First-principles data

| Formula | Symmetry | Case | Method | Result |
|---|---|---|---|---|
| wurtzite gallium nitride | P63mc, No. 186 | interstitial Li paired with a B substitutional on Ga, charge state +1 | r2SCAN | net Bader charge of one nitrogen atom located 1.5 Å from the centre of the defect -1.73 e; N Bader charge averaged over 2 atoms located 1.7 Å from the center of the defect -1.74 e; Ga Bader charge averaged over 2 atoms located 2.6 Å from the center of the defect 1.56 e; net Bader charge of one nitrogen atom located 2.6 Å from the centre of the defect -1.78 e; Ga Bader charge averaged over 2 atoms located 2.7 Å from the center of the defect 1.57 e; N Bader charge averaged over 2 atoms located 2.8 Å from the center of the defect -1.65 e |
| 2H-aluminum nitride | - | Hf substitutional on Al paired with a Be substitutional on Al, charge state 0 | r2SCAN | net Bader charge of one nitrogen atom located 1.2 Å from the centre of the defect -2.15 e; net Bader charge of one nitrogen atom located 1.9 Å from the centre of the defect -2.38 e; N Bader charge averaged over 2 atoms located 2.7 Å from the center of the defect -2.19 e; Al Bader charge averaged over 2 atoms located 2.7 Å from the center of the defect 2.40 e; N Bader charge averaged over 2 atoms located 2.9 Å from the center of the defect -2.40 e; net Bader charge of one nitrogen atom located 3.4 Å from the centre of the defect -2.22 e |